Computed values

1. CdZnSSe (No. 25): r2SCAN lattice constant a 4.027 Å, lattice constant b 4.078 Å, lattice constant c 5.830 Å, density 5.011 g/cm³, mean distance to the nearest neighbour 2.436 Å
2. Ga4PAsSb2 (No. 160), under 1.5 GPa pressure: r²SCAN+rVV10 density of states within about 0.2 eV of the Fermi level 0.018 states/eV per atom